Simulation summary

When Lu2CoO4 (Pnma, no. 62) is calculated with PBE+U, the volume is 13.9 Å³ per atom. We ran HSE06@PBE on ZrSnSe4 (I-4) and found that its calculated smallest direct gap is 1.973 eV. We ran PBEsol+U on KLaTi2O6 (Amm2, no. 38) (+1% isotropic strain within the (001) plane) and found that its volume is 12.1 Å³ per atom. We ran PBEsol on Co4B3 (C2/c) (+3% uniaxial strain along [010]) and found that its density of states within about 0.4 eV of the Fermi level is 0.926 states/eV per atom, its spin polarisation near the Fermi level is -17.32 %, its largest spin moment on one atom is 0.238 μB, its energy relative to the unstrained cell is 5.866 meV/atom and its uniaxial stress, positive in tension is 7.805 GPa.